Calculated properties

r²SCAN+rVV10 run on bare MgO(100), reaction Si2Cl6 → SiCl3* + SiCl3* (dissociative adsorption; SiCl3 = trichlorosilyl), 1.41 nm² cell finished: length of the new Si-O bond in the product = 1.62 Å, length of the new Si-Mg bond in the product = 2.82 Å
r²SCAN+rVV10 run on α-cristobalite SiO2(101) with 4.9 single silanols per nm², reaction La-O-H* + SiH(NMe2)3 → La-O-SiH(NMe2)2* + HNMe2 (next cycle's ligand exchange; following O-H* + LaCp3 → O-La(C5H5)2* + CpH and then O-La(C5H5)2* + H2O → O-La(C5H5)(OH)* + CpH and then O-La(C5H5)(OH)* + H2O → O-La(OH)2* + CpH; the grafted La is bonded to two O and two OH of the surface), 1.63 nm² cell (remark: the reference surface relaxed to a lower form; the starting fragment isn't quite the equation's) finished: length of the new Si-O bond in the product = 1.68 Å
r²SCAN+rVV10 run on amorphous InGaZnO₄ with a surface OH concentration of 6.9 per nm², reaction O-SiH2Cl* + H2O → O-SiH2(OH)* + HCl (co-reactant's ligand exchange; following O-H* + SiH2Cl2 → O-SiH2Cl* + HCl; the grafted Si is bonded to one O of the surface), in-plane supercell area 1.16 nm² (remark: one patch of a glass that a learned potential made; other bonds change too) finished: length of the new Si-O bond in the product = 1.67 Å, length of the new H-O bond in the product = 0.98 Å
r²SCAN+rVV10 run on amorphous Si₂N₂O terminated with 1.7 NH₂, 3.4 OH and 3.4 NH groups per nm², etch step (*NH)2(*O)Si(OH) + H2O(g) + H2O(g) → (*NH)2Si(OH)2 + *OH + H2O(g) (H2O breaking the Si-O back bond, with a second H2O as the proton's relay), cleavage of the 1.66 Å bond of the Si initially coordinated by O at 1.62 and 1.66 Å and N at 1.70 and 1.73 Å, cell area 1.18 nm² (remark: its edge-sharing tetrahedra may be unusually reactive; one patch of a glass that a learned potential made; one site of one small amorphous model; the surface is metastable, as it has a lower form) finished: length of the new Si-O bond in the product = 1.62 Å, length of the new O-H bond in the product = 0.99 Å